DFT results

Within r2SCAN+rVV10 with HSE06 band edges, R-3m RbLaSe2(10-14) on I-4 InPS4(100) is found to have a valence offset (film less substrate) of 2.14 eV and a conduction offset (film less substrate) of 1.55 eV.
the bcc sodium(110)/fcc palladium(110) interface, lattice match 4 was studied in r2SCAN+rVV10, where its work of separation equals 2.09 J/m², its shortest distance across equals 2.72 Å and its contact potential equals -1.89 eV.
I-4 ZnIn2Se4(100) on F-43m BeTe(110) was studied in r2SCAN+rVV10 with HSE06 band edges, where its valence offset (film less substrate) equals -1.29 eV and its conduction offset (film less substrate) equals -1.86 eV.
Within r2SCAN+rVV10 with HSE06 band edges, the fcc rhodium(100)/tetragonal silver pertechnetate (001) interface (remark: this method failed a lab check: a barrier's change between two metals on one substrate) is found to have an electron barrier of 0.222 eV and a hole barrier of 2.29 eV.